DFT results

Cs3RbSn4Bi4 in Cm was studied in r2SCAN, where its mean interatomic distance between cesium and its 16 nearest neighbouring atoms equals 4.394 Å and its mean interatomic distance between rubidium and its 16 nearest neighbouring atoms equals 4.363 Å.